Simulation summary

amorphous SiO₂ bearing 4.1 fluorine atoms per square nanometer, Mo atom (in C8H24MoN4; bonded to 4 N, and to 2 O of the surface) of reacted Mo(NMe2)4 (inserted into a surface Si-O bond), coverage 0.69 per nm² | PBEsol ΔSCF on r2SCAN+rVV10 geometries (remark: not checked against measurements; one small patch, and a learned potential made the glass; the surface is metastable, as it has a lower form; other products may be lower; less sure for a transition metal in a compound) | core-level Mo 3d5/2 binding-energy shift (relative to Mo bonded to 4 N in gaseous Mo(NMe2)4) 0.58 eV
OH-terminated amorphous InGaZnO₄ (6.9 OH nm⁻²), Mo atom (in F4Mo; bonded to 4 F, and to 2 O of the surface) of the adsorbed product of the step O-H* + O-MoF5* → (O)2MoF4* + HF (earlier: MoF6 binds at O-H and loses F as HF), coverage 0.86 per nm² | PBEsol ΔSCF on r2SCAN+rVV10 geometries (remark: not checked against measurements; one small patch, and a learned potential made the glass; the surface is metastable, as it has a lower form; the product may have lower forms; less sure, as electrons probably drifted into a level that the hole pulls down; less sure for a transition metal in a compound) | Mo 3d5/2 chemical shift referenced to the molybdenum atom bonded to 6 F in the free MoF₆ molecule -5.02 eV